Task: estimate the r2SCAN+rVV10 result for the (0001) surface of CoGeTe3 (R-3) (ending in 3 Te over Ge).
Answer: outer atoms move out from slab middle (Te) 0.04 Å

Task: estimate the r2SCAN result for a (110)-oriented scheelite-type TcKO₄ surface (O termination above O).
Answer: outer atoms move out from slab middle (O) -0.06 Å

Task: estimate the r2SCAN+rVV10 result for a (001)-oriented CsOH·3H₂O surface (P2₁/c, monoclinic) (CsH termination above O).
Answer: outer atoms move out from slab middle (Cs) -0.46 Å and outer atoms move out from slab middle (H) 0.03 Å

Task: estimate the r2SCAN result for a (101̄2)-oriented Ga₄LaSr surface (P6/mmm, hexagonal) (Ga termination above Ga and SrLa).
Answer: outer atoms move out from slab middle (Ga) -0.24 Å

Q: What does r2SCAN give for a (021)-oriented Sn₂Lu surface (Cmcm, orthorhombic) (Sn termination above Sn and Lu)?
A: The outer atoms move out from slab middle (Sn) is 0.00 Å.

Q: What does r2SCAN give for a (012)-oriented FeMnB₂ surface (P2₁/m, monoclinic) (2 B termination above MnFe)?
A: The outer atoms move out from slab middle (B) is -0.04 Å.

Task: estimate the r2SCAN+rVV10 result for the (110) surface of BaTe (Pm-3m) (ending in BaTe over BaTe).
Answer: outer atoms move out from slab middle (Ba) -0.12 Å and outer atoms move out from slab middle (Te) 0.01 Å

Task: estimate the r2SCAN result for a (100)-oriented Ca₅As₃O₁₂F surface (P1̄, triclinic) (a half-occupied layer of Ca termination above O).
Answer: outer atoms move out from slab middle (Ca) -0.36 Å

Task: estimate the r2SCAN result for a (211)-oriented A15 AuZr₃ surface (Zr termination above ZrAu).
Answer: outer atoms move out from slab middle (Zr) -0.24 Å

Q: What does r2SCAN give for a (101̄0)-oriented RbMgCO₃F surface (P6̄2m, hexagonal) (O termination above Rb)?
A: The outer atoms move out from slab middle (O) is -0.10 Å.

Task: estimate the r2SCAN+rVV10 result for the (010) surface of BiAsSe (C2/m) (ending in BiAsSe over BiAsSe).
Answer: outer atoms move out from slab middle (Bi) -0.08 Å, outer atoms move out from slab middle (As) -0.37 Å and outer atoms move out from slab middle (Se) 0.01 Å

Task: estimate the r2SCAN+rVV10 result for a (012̄)-oriented C₁₆H₂₀Cl₂FeMnN₆O₂ surface (P1̄, triclinic) (HN termination above a half-occupied layer of H, CH and C₃H).
Answer: outer atoms move out from slab middle (N) 0.16 Å and outer atoms move out from slab middle (H) 0.07 Å

Task: estimate the r2SCAN result for a (001)-oriented AlRbF₄ surface (P4/mbm, tetragonal) (a half-occupied layer of Rb termination above F).
Answer: outer atoms move out from slab middle (Rb) -0.57 Å

Q: What does r2SCAN give for a (100)-oriented cubic perovskite TiBaO₃ surface (a half-occupied layer of TiO₂ termination above BaO)?
A: The outer atoms move out from slab middle (Ti) is 0.03 Å.

Q: What does r2SCAN give for the (112) surface of LaPd6Bi (P4/mmm) (ending in LaPd6Bi over LaPd6Bi)?
A: The outer atoms move out from slab middle (Pd) is -0.12 Å, the outer atoms move out from slab middle (Bi) is 0.05 Å and the outer atoms move out from slab middle (La) is 0.26 Å.

Q: What does r2SCAN give for a (110)-oriented Y₄CS₂ surface (Cmmm, orthorhombic) (a half-occupied layer of S termination above 2 Y)?
A: The outer atoms move out from slab middle (S) is -0.04 Å.

Task: estimate the r2SCAN result for a (101̄0)-oriented Al₇C₃N₃ surface (P6₃mc, hexagonal) (Al₄CN₂ termination above Al₆C₄N₂).
Answer: outer atoms move out from slab middle (C) 0.11 Å

Task: estimate the r2SCAN+rVV10 result for a (001)-oriented Ge₂AsTe₄ surface (C2/m, monoclinic) (Te termination above Ge).
Answer: outer atoms move out from slab middle (Te) 0.25 Å

Q: What does r2SCAN give for the (100) surface of BaCuTeF (P4/nmm) (ending in BaCuTeF over BaCuTeF)?
A: The outer atoms move out from slab middle (Ba) is -0.12 Å, the outer atoms move out from slab middle (Cu) is -0.70 Å, the outer atoms move out from slab middle (Te) is 0.24 Å and the outer atoms move out from slab middle (F) is 0.04 Å.

Q: What does r2SCAN+rVV10 give for a (101)-oriented Eu₄As₂O surface (I4/mmm, tetragonal) (a half-occupied layer of EuO termination above Eu)?
A: The outer atoms move out from slab middle (Eu) is 0.12 Å and the outer atoms move out from slab middle (O) is -0.14 Å.

Q: What does r2SCAN give for a (001)-oriented Sc₂Y surface (C2/m, monoclinic) (Y termination above Sc)?
A: The outer atoms move out from slab middle (Y) is -0.06 Å.

Q: What does r2SCAN give for a (110)-oriented Ga₂Zr surface (Cmmm, orthorhombic) (a half-occupied layer of Ga termination above Ga and Zr)?
A: The outer atoms move out from slab middle (Ga) is 0.05 Å.

Q: What does r2SCAN give for the (110) surface of Ag3Zn5 (Cmmm) (ending in half a plane of AgZn over Ag)?
A: The outer atoms move out from slab middle (Ag) is -0.32 Å and the outer atoms move out from slab middle (Zn) is -0.38 Å.

Task: estimate the r2SCAN result for a (100)-oriented AlGaAu₂Y surface (P4/nmm, tetragonal) (AlGaAu2Y termination above AlGaAu2Y).
Answer: outer atoms move out from slab middle (Y) -0.26 Å, outer atoms move out from slab middle (Ga) 0.19 Å and outer atoms move out from slab middle (Al) -0.10 Å

Task: estimate the r2SCAN+rVV10 result for a (001)-oriented InTeS surface (P2₁/c, monoclinic) (InTeS termination above InTeS).
Answer: outer atoms move out from slab middle (Te) 0.39 Å, outer atoms move out from slab middle (S) 0.30 Å and outer atoms move out from slab middle (In) -0.48 Å

Q: What does r2SCAN+U give for a (110)-oriented Sn₂CoO₅ surface (Cmcm, orthorhombic) (2 O termination above O)?
A: The outer atoms move out from slab middle (O) is -0.03 Å.

Q: What does r2SCAN give for a (111)-oriented Cu₃Ba₂LiO₆ surface (Fmmm, orthorhombic) (a half-occupied layer of Cu termination above O)?
A: The outer atoms move out from slab middle (Cu) is -0.99 Å.

Q: What does r2SCAN give for a (100)-oriented cementite-type Cr₃C surface (Cr termination above C)?
A: The outer atoms move out from slab middle (Cr) is 0.01 Å.

Q: What does r2SCAN give for the (211) surface of CeAu4Zn2 (I4/mmm) (ending in Au over Zn)?
A: The outer atoms move out from slab middle (Au) is -0.48 Å.

Task: estimate the r2SCAN+rVV10 result for a (110)-oriented TaTe₄ surface (P4/mcc, tetragonal) (Te termination above Te and Ta).
Answer: outer atoms move out from slab middle (Te) -0.12 Å

Q: What does r2SCAN give for the (001) surface of KNaEuNbO5 (P4/nmm) (ending in half a plane of K over O)?
A: The outer atoms move out from slab middle (K) is -0.37 Å.

Task: estimate the r2SCAN result for a (001)-oriented SnGaAu₂La surface (P4/nmm, tetragonal) (a half-occupied layer of Au termination above Sn).
Answer: outer atoms move out from slab middle (Au) -0.70 Å